crystal & space group & system & method & electron affinity (EA) [eV] & experimental value \\
\hline
Bi2S3 & R-3m & sheet, 3 layers & HSE06@PBE & 5.13 & - \\
Al₄PAs₂Sb(112̄0) surface & R3m & 6.1 Å film & GGA-PBEsol & 5.14 & - \\
BiSb₃Se₆ & Cm & freestanding sheet, 1 layer & PBEsol+D3(BJ) & 4.79 & - \\
In₅GaTe₃Se₃ & - & freestanding sheet & rSCAN & 4.10 & - \\
half-Heusler LuNiSb(110) surface & - & 4.4 Å film & GGA-PBEsol & 3.38 & - \\
MoSeTe & P3̄m1 & freestanding sheet, 2 layers & DFT-LDA & 4.63 & - \\
cubic CdS(110) surface & F4̄3m & 4.2 Å film & PW91 & 3.95 & CdS (P63mc): electron affinity = 4.5 eV (n-type) \\
RbPb₂AsBr₂(112̄0) surface & P6̄m2 & 8.6 Å film & DFT-LDA & 3.63 & - \\
ZrSe₃ & P2₁/m & freestanding sheet, 1 layer & DFT-LDA & 5.22 & - \\
2H-PbI₂ & P3̄m1 & freestanding sheet, 1 layer & r2SCAN+rVV10 & 3.64 & - \\
SnGeO₄(110) surface & I4₁md & 4.7 Å film & GGA-PBE & 6.19 & - \\
HfZrO₄(100) surface & Pmmn & 3.6 Å film & GGA-PBE & 2.65 & - \\